Computed values

| formula | symmetry | case | theory | E_surf [J/m2] |
|---|---|---|---|---|
| La2AcS4 | Cmcm | (001) surface | PBEsol | 0.62 |